First-principles data

| formula | space group | system | functional | remark | result |
|---|---|---|---|---|---|
| stannite Ag₂CdGeSe₄ (100) surface | - | 14.7 Å thick film | r2SCAN+D3(BJ) | doubtful: it includes the strain energy of another functional's geometry | surface formation energy 0.68 J/m2 |
| La6SnBi | P4/mmm | - | HSE | - | D(E) averaged from about 0.4 eV below to about 0.4 eV above EF 1.032 states/eV per atom |